DFT results

[rev-vdW-DF2//r2SCAN+rVV10] (101) face of α-cristobalite SiO2 carrying 4.9 NH2 per nm², etch step (*O)3SiF + HF(g) + H2O(g) → (*O)2SiF2 + *OH + H2O(g) (HF breaking the Si-O back bond, with H2O as the proton's relay), lateral cell size: 1.63 nm² (remark: not checked against measurements; a proton is already shared or passed in the adsorbed state; other bonds change too; the surface is metastable, as it has a lower form): co-adsorption energy of the two reactant molecules (negative if bound) = -1.18 eV
[LC-ωPBE-D3(BJ)/SMD//B3LYP-D4] Sn–O bond-breaking reaction of the SnO2 model cluster Sn(OH)3-OSn(OH)3 with HO2⁻ (O–O bond retained) in water, 3 added explicit waters, c(etchant) = 1 mol/L, via initial addition of the new group to the metal (remark: this method missed its lab check; includes the metal's uptake of water; the metal may hold too few waters; forms with a further bridge, which can be much lower, were left out): free energy of the pre-reaction complex with respect to the isolated reactants at 25 °C = -121.5 kJ/mol, G(TS1) − G(separated reactants) for Sn–O formation at 25 °C = -114.6 kJ/mol, G(first intermediate) − G(separated reactants) at 25 °C (intermediate with the bond intact and a new non-water group on the metal) = -141.0 kJ/mol, ΔG(separated reactants → Int2) at 25 °C, with the bond still intact and a new ligand other than water on the metal = -130.6 kJ/mol, ΔG_PC relative to isolated reactants (T = 25 °C) = -100.2 kJ/mol
[r²SCAN] molybdenum phosphide (No. 187), freestanding 3.02 nm (0001) film, 19 atomic planes, Mo termination on each side, ordered H adsorption on the top surface at 5.5 atoms nm⁻², [1-100] transport at 300 K (remark: not checked against measurements): conductance per unit width in the ballistic limit = 21.2 G₀/nm, ballistic electrical conductance divided by cross-section area = 0.544 ×10¹⁵ S/m², conductance per unit cross section relative to bulk in the ballistic limit = 0.917, conductivity relative to bulk at the same constant relaxation time = 0.638, fraction of the adsorbate-free film's ballistic conductance along the same lattice direction = 0.939
[r2SCAN+rVV10//rev-vdW-DF2] adsorbed CH3NC(CH3)NCH2 on Ni–Si-terminated NiSi(010) (lattice constants ordered b < a < c) (remark: the same calculation in rev-vdW-DF2 missed its lab check): adsorption energy E_ads (negative = bound) = -4.38 eV, ΔE_form with CH4, NH3 and H2 gases as the energy reference = 2.54 eV
[one-shot HSE06 on r2SCAN+rVV10 orbitals and geometries] a free-standing (101) film of 6 cation layers cut from anatase (I41/amd) TiO2, 2×1 cell, bare, doped with 1 Zn for Ti and 1 O vacancy per 39 Å² cell, dopants in the second cation layer (remark: the same calculation in r2SCAN+rVV10 missed its lab check): segregation energy relative to the film midplane, with E_seg < 0 meaning segregation is favourable = -0.184 eV per Zn
[r²SCAN] amorphous oxide with a metal composition of In:Ga:Zn = 3:2:1, O atom (bonded to 2 In and 1 Ga; 1.71 Å from the defect) at interstitial H (charge +1; as a hydroxyl; nearest metals In at 2.4 Å, In at 2.6 Å, Ga at 3.0 Å, In at 3.1 Å and In at 3.3 Å) (remark: such values missed their lab check; a learned potential made the glass): electric quadrupole coupling constant C_Q of the O-17 nucleus = 1.54 MHz, asymmetry η_Q of the quadrupole coupling tensor = 0.69
[r2SCAN on HSE06 geometries] 3C-SiC (F-43m), P on Si's site next to a vacancy of Si, 3C polytype, charge 0, spin 3/2, about Cs symmetry, nucleus: C with 3 Si at 1.84 Å, with the most spin (remark: in a test radical the isotropic part was over 25% off the all-electron value): isotropic ¹³C hyperfine coupling constant = 56.3 MHz, dipolar ¹³C hyperfine coupling constant T (A∥ = a_iso + 2T) = 20.0 MHz
[PBEsol ΔSCF on r2SCAN+rVV10 geometries] Mo(110)-(2×1)-O (θ = 1/2, 3-fold hollow sites), Zr atom (in C9H24N3Zr; bonded to 3 N, H and C, and to 2 O of the surface) of reacted Zr(NEtMe)4 (split into C9H24N3Zr (on Mo and O) and C3H8N (on Mo)), θ = 0.55 nm⁻² (remark: not checked against measurements; other products may be lower; less sure for a transition metal in a compound): core-level Zr 3d5/2 binding-energy shift (relative to Zr bonded to 4 N in gaseous Zr(NEtMe)4, after adding the adsorbate-free surface's work function) = 0.59 eV
[optB88-vdW//rev-vdW-DF2] cleavage of Si3H8* into SiH3SiH2SiH2* + H* on a tetragonal MoSi2(112) slab terminated by Si and pre-covered by 2.4 (CH3)3CN per nm², periodic surface cell of 1.65 square nanometres (remark: the same calculation in rev-vdW-DF2 missed its lab check on clean surfaces' barriers; the clean surface's cell may differ in width): ΔΔE_TS (covered − clean, each vs. gas phase) = 0.66 eV
[HSE06] alpha-quartz germania (No. 152), (Y_Ge–F_O) defect complex, charge +1, spin 1/2, about C1 symmetry, nucleus: Ge with 4 O at 1.73 to 1.74 Å, 3.6 Å from the atom with the most spin (remark: the isotropic part lacks core polarization): a_iso(⁷³Ge) = 0.68 MHz, anisotropic ⁷³Ge hyperfine coupling constant b (A∥ = a + 2b) = -0.06 MHz
[PBEsol on HSE06 geometries] monoclinic hafnia, (N_O–Ba_Hf) defect complex, q = +2, S = 1/2, 3-fold coordinated O site with a mean Hf–O distance of 2.08 Å, approximate C1 symmetry: combined contribution of all barium atoms to the net spin magnetisation = 0.00 electrons, combined contribution of all hafnium atoms to the net spin magnetisation = 0.04 electrons, combined contribution of all nitrogen atoms to the net spin magnetisation = 0.55 electrons, combined contribution of all oxygen atoms to the net spin magnetisation = 0.40 electrons
[HSE06 ΔSCF on r2SCAN+rVV10 geometries] AlN(0001) slab with a mixed top termination of 75% Al–OH and 25% Al–H2O, C atom (bonded to 3 H and N; one of 8 alike) of intact adsorbed Hf(NMe2)4, θ = 1.00 nm⁻² (remark: its lab check passed, but had no case like this; the slab has an unscreened polarization field; the surface is metastable, as it has a lower form; the slab's own field lowers the top's lines by roughly 0.55 eV against the substrate's; at best metastable, as a reacted form is lower): C 1s core-level binding energy (CLBE, from the surface's pre-adsorption vacuum level, aligned to one measured peak) = 290.31 eV
[harmonic transition-state theory on r2SCAN+rVV10//rev-vdW-DF2] SiI3CH3(ads) → CH3(ads) + SiI3(ads) on ScSi(010) (Sc/Si termination, cell axes c < a < b) (remark: the same calculation in rev-vdW-DF2 missed its lab check on barriers; it probably has a faster way to split; only an estimate, as no saddle converged; a reactant or product has no intact minimum): log10 of the backward rate constant in site⁻¹ s⁻¹ at 300 °C and unit coverages = -5.7
[RPBE//r2SCAN+rVV10] NiF2(110) slab, reaction NiBr2* → Ni vacancy + NiBr2(g) at a top Ni atom (originally bonded to 5 F), in-plane supercell area: 1.20 nm2 (remark: not checked against measurements): energy required for desorption of the etch product = 1.43 eV
[ωB97M-V//ωB97X-D3(BJ)] gas-phase dissociation Co(EtCp)F⁺ → CoF⁺ + EtCp (remark: not checked against measurements; a ground state's spin is unsure; spin-contaminated): energy change on dissociation at 0 K = 4.07 eV
[r2SCAN+rVV10] amorphous MgAl2O4, reaction Mg-O + HF → Mg-F + H-O of one molecule with one Mg-O bond, at one 2.2 Å bond picked as typical, with the attacked Mg bonded to 5 O, and the leaving O to 2 Al and 2 Mg at angles of 90°, 95° and 106° to the bond, before the molecule comes (remark: a learned potential made the glass): attacked-Mg Bader charge = 1.68 e, Bader effective charge of the departing O atom = -1.67 e